DFT results

At the r2SCAN+rVV10 level, the reaction MoO2Cl2 → MoOCl2* + O* at a full inhibitor layer of aniline (bound by aniline → C6H6N* + H*; 4.5 per nm²) on clean (001) surface of C54-type TiSi2 (A = 1.57 nm² per cell) (remark: the slab has a lower form) shows a reacting Mo-O distance at the transition state of 2.64 Å and a reacting O-Ti distance at the transition state of 2.06 Å.